Simulation summary

1. Hf in place of Al at the 180° domain wall on (21-30) in wurtzite AlN, an IDB* with a kink every 2½ cells, whose step moves those kinks, at +4% biaxial strain across the polar axis, charge +1, one defect per 83 Å² of wall: HSE06 on r2SCAN+rVV10 geometries (remark: not checked against measurements; uncorrected for its images' field, which can attract the wall) binding energy of the defect to the domain wall, positive for attraction 0.142 eV, magnitude of the defect energy difference between the two domains 0.000 eV
2. La in place of Hf at the 180° domain wall on (110) in polar orthorhombic (Pca21) Hf0.5Zr0.5O2, with the tetragonal pattern reversed and the polar layers in register, cations ordered in planes that alternate along c, charge -1, defect at (0.5, 0.5, 0) of the non-polar parent's cell, one defect per 74 Å² of wall: r2SCAN+rVV10 (remark: not checked against measurements; uncorrected for its images' field, which can attract the wall) binding energy of the defect to the domain wall, positive for attraction 0.369 eV, magnitude of the defect energy difference between the two domains 0.000 eV
3. wurtzite AlN with a nitrogen vacancy at a 180° domain wall on the (21-30) plane, inversion domain boundary (IDB*) stepping via migration of its kinks, kink spacing 2½ cells, -2% biaxial strain normal to the polar axis, q = +1, 81 Å² of wall per defect: LDA on r2SCAN+rVV10 geometries (remark: not checked against measurements; uncorrected for its images' field, which can attract the wall) binding energy of the defect to the domain wall, positive for attraction 0.264 eV, magnitude of the defect energy difference between the two domains 0.000 eV
4. Ti on the Hf sublattice at the 180° domain boundary on (100) in polar orthorhombic HfO2 (Pca2_1, No. 29), same tetragonal distortion in both domains, no polar-layer offset, q = 0, defect at nonpolar parent coordinates (0, 0, 0), 51 Å² of DW per defect: HSE06 on r2SCAN+rVV10 geometries (remark: not checked against measurements; the fixed cell favours places midway through a step) binding energy of the defect to the domain wall, positive for attraction 0.107 eV
5. a vacancy of O at the 180° domain wall on (100) in polar orthorhombic (Pca21) Hf0.5Zr0.5O2, with the tetragonal pattern kept and the polar layers in register, cations ordered in planes that alternate along c, charge 0, defect at (0.25, 0.75, 0.25) of the non-polar parent's cell, 3-fold O site, one defect per 51 Å² of wall: r2SCAN+rVV10 (remark: not checked against measurements; the wall slides freely from some places; the fixed cell favours places midway through a step) binding energy of the defect to the domain wall, positive for attraction 0.135 eV
6. Si substituting for Hf paired with an O vacancy at the 180° domain wall on (010) in polar orthorhombic (Pca2₁) Hf0.5Zr0.5O2, with the tetragonal pattern reversed and the polar layers in register, which is locally Pbca, cations ordered in planes that alternate along c, charge 0, defect at (0, 0, 0) and (0.25, -0.25, -0.25) of the non-polar parent's cell, 3-fold O site, one defect per 53 Å² of wall: LDA on r2SCAN+rVV10 geometries (remark: not checked against measurements; the defect partly reverses its neighbours) binding energy of the defect to the domain wall, positive for attraction -0.022 eV, magnitude of the defect energy difference between the two domains 0.021 eV
7. Y in place of Al at the 180° domain wall on (21-30) in wurtzite AlN, an IDB* with a kink every 2½ cells, whose step moves those kinks, at +2% biaxial strain across the polar axis, charge 0, one defect per 82 Å² of wall: r2SCAN on r2SCAN+rVV10 geometries (remark: not checked against measurements) binding energy of the defect to the domain wall, positive for attraction 0.139 eV, magnitude of the defect energy difference between the two domains 0.000 eV
8. Y on the Hf sublattice at the 180° domain boundary on (110) in polar orthorhombic Hf0.5Zr0.5O2 (Pca2_1, No. 29), with the tetragonal pattern reversed and the polar layers in register, cations ordered in planes that alternate along c, charge -1, defect at (0, 0, 0) of the non-polar parent's cell, one defect per 74 Å² of wall: HSE06 on r2SCAN+rVV10 geometries (remark: not checked against measurements; uncorrected for its images' field, which can attract the wall) binding energy of the defect to the domain wall, positive for attraction 0.043 eV, magnitude of the defect energy difference between the two domains 0.001 eV
9. Y substituting for Zr paired with an O vacancy at the 180° domain wall on (010) in polar orthorhombic (Pca2₁) ZrO2, tetragonal mode unflipped at the wall, zero polar-layer shift, total defect charge +1, sites (0, 0, 0) and (-0.25, -0.25, 0.25) of the nonpolar prototype cell, 3-fold O site, areal pair density 1/(54 Å²): PBEsol on r2SCAN+rVV10 geometries (remark: not checked against measurements; the wall slides freely from some places; uncorrected for its images' field, which can attract the wall) binding energy of the defect to the domain wall, positive for attraction 1.006 eV
10. vacancy on the O sublattice at the 180° ferroelectric domain wall on (010) in polar orthorhombic (Pca2₁) ZrO2, local Pbca stacking, sign-flipped tetragonal mode, zero polar-layer offset, charge state 0, defect at x = 0.25, y = 0.75, z = 0.25 in the nonpolar parent cell, O site of coordination number 3, 54 Å² of wall per defect: LDA on r2SCAN+rVV10 geometries (remark: not checked against measurements) binding energy of the defect to the domain wall, positive for attraction 0.021 eV, magnitude of the defect energy difference between the two domains 0.001 eV
11. N on the O sublattice at the 180° domain boundary on (100) in polar orthorhombic ZrO2 (Pca2_1, No. 29), with the tetragonal pattern reversed and the polar layers in register, charge -1, defect at (0.25, 0.75, 0.25) of the non-polar parent's cell, 3-fold O site, one defect per 51 Å² of wall: HSE06 on r2SCAN+rVV10 geometries (remark: not checked against measurements; the wall slides freely from some places; uncorrected for its images' field, which can attract the wall) binding energy of the defect to the domain wall, positive for attraction 0.031 eV
12. wurtzite AlN with a pair of Sc atoms on Al sites at the 180° domain wall on (11-20), armchair polarity inversion boundary, defect pair with q = 0 at (0.333, 0.667, 0) and (-0.667, -0.333, 0) in nonpolar parent coordinates, areal pair density 1/(107 Å²): r2SCAN on r2SCAN+rVV10 geometries (remark: not checked against measurements) binding energy of the defect to the domain wall, positive for attraction 0.023 eV, magnitude of the defect energy difference between the two domains 0.000 eV
13. Sc_Ga–V_N pair at the 180° domain wall lying in the (10-10) plane of wurtzite GaN, IDB*, zigzag orientation, q = +1, defect components at r1 = (0.333, 0.667, 0) and r2 = (0.333, 0.667, -0.5) (non-polar parent cell), wall cross-section 99 Å² per defect: LDA on r2SCAN+rVV10 geometries (remark: not checked against measurements; uncorrected for its images' field, which can attract the wall) binding energy of the defect to the domain wall, positive for attraction 0.416 eV, magnitude of the defect energy difference between the two domains 0.061 eV
14. wurtzite GaN with Ti replacing Ga at the 180° domain wall on (10-10), IDB* boundary (zigzag), defect carrying charge +1, sheet density of one defect per 99 Å²: LDA on r2SCAN+rVV10 geometries (remark: not checked against measurements; uncorrected for its images' field, which can attract the wall) binding energy of the defect to the domain wall, positive for attraction 0.141 eV, magnitude of the defect energy difference between the two domains 0.000 eV
15. co-substituted Sc_Al–O_N pair at the 180° (21-30) DW in wurtzite-phase AlN, kinked IDB*, kink spacing 2½ cells, migrating by kink motion, charge state +1, defect at fractional coordinates (0.333, 0.667, 0) and (0.333, 0.667, -0.5) of the nonpolar parent cell, one defect per 82 Å² of wall: r2SCAN+rVV10 (remark: not checked against measurements; uncorrected for its images' field, which can attract the wall) binding energy of the defect to the domain wall, positive for attraction 0.086 eV, magnitude of the defect energy difference between the two domains 0.297 eV
16. Ca in place of Al at the 180° domain wall on (11-20) in wurtzite AlN, the armchair inversion boundary, charge -1, one defect per 107 Å² of wall: r2SCAN on r2SCAN+rVV10 geometries (remark: not checked against measurements; uncorrected for its images' field, which can attract the wall) binding energy of the defect to the domain wall, positive for attraction 0.045 eV, magnitude of the defect energy difference between the two domains 0.000 eV
17. Ta in place of Al at the 180° domain wall on (11-20) in wurtzite AlN, the armchair inversion boundary, charge +2, one defect per 107 Å² of wall: r2SCAN+rVV10 (remark: not checked against measurements; uncorrected for its images' field, which can attract the wall) binding energy of the defect to the domain wall, positive for attraction 0.018 eV, magnitude of the defect energy difference between the two domains 0.000 eV
18. a vacancy of N at the 180° domain wall on (10-10) in wurtzite GaN, the zigzag inversion boundary IDB*, charge +1, one defect per 99 Å² of wall: PBEsol on r2SCAN+rVV10 geometries (remark: not checked against measurements; uncorrected for its images' field, which can attract the wall) binding energy of the defect to the domain wall, positive for attraction 0.236 eV, magnitude of the defect energy difference between the two domains 0.000 eV
19. Mg in place of Hf at the 180° domain wall on (010) in polar orthorhombic (Pca21) HfO2, with the tetragonal pattern reversed and the polar layers in register, which is locally Pbca, charge -2, defect at (0, 0, 0) of the non-polar parent's cell, one defect per 53 Å² of wall: LDA on r2SCAN+rVV10 geometries (remark: not checked against measurements; uncorrected for its images' field, which can attract the wall) binding energy of the defect to the domain wall, positive for attraction 0.036 eV, magnitude of the defect energy difference between the two domains 0.001 eV
20. vacancy on the O sublattice at the 180° ferroelectric domain wall on (010) in polar orthorhombic (Pca2₁) HfO2, wall without tetragonal-mode reversal or polar-layer shift, one q = +2 defect per 106 Å² of wall, located at (0.25, 0.75, 0.25) in the non-polar parent cell, 3-fold O site: LDA on r2SCAN+rVV10 geometries (remark: not checked against measurements; a lower form on the path isn't counted; uncorrected for its images' field, which can attract the wall) binding energy of the defect to the domain wall, positive for attraction 0.380 eV
21. La on the Hf sublattice at the 180° domain boundary on (010) in polar orthorhombic HfO2 (Pca2_1, No. 29), same tetragonal distortion in both domains, no polar-layer offset, q = -1, defect at nonpolar parent coordinates (0, 0, 0), 53 Å² of DW per defect: r2SCAN on r2SCAN+rVV10 geometries (remark: not checked against measurements; uncorrected for its images' field, which can attract the wall) binding energy of the defect to the domain wall, positive for attraction 0.244 eV, magnitude of the defect energy difference between the two domains 0.001 eV
22. Al on the Hf sublattice at the 180° domain boundary on (100) in polar orthorhombic Hf0.5Zr0.5O2 (Pca2_1, No. 29), with the tetragonal pattern reversed and the polar layers in register, cations ordered in planes that alternate along c, charge -1, defect at (0, 0, 0) of the non-polar parent's cell, one defect per 51 Å² of wall: r2SCAN on r2SCAN+rVV10 geometries (remark: not checked against measurements; the wall slides freely from some places; the wall is held partway through a step, so it depends on the defects' spacing; uncorrected for its images' field, which can attract the wall) binding energy of the defect to the domain wall, positive for attraction 0.252 eV
23. substitutional Ta_Ti at the 180° domain boundary on (100) in tetragonal PbTiO3, a and b fixed to the SrTiO3 lattice, q = +1, defect site (0.5, 0.5, 0.5) in the paraelectric reference cell, 65 Å² of wall per defect: r2SCAN+rVV10 (remark: not checked against measurements; uncorrected for its images' field, which can attract the wall) binding energy of the defect to the domain wall, positive for attraction 0.044 eV, magnitude of the defect energy difference between the two domains 0.000 eV
24. wurtzite GaN with B replacing Ga at the 180° domain wall on (10-10), IDB* boundary (zigzag), defect carrying charge 0, sheet density of one defect per 99 Å²: r2SCAN on r2SCAN+rVV10 geometries (remark: not checked against measurements) binding energy of the defect to the domain wall, positive for attraction 0.181 eV, magnitude of the defect energy difference between the two domains 0.000 eV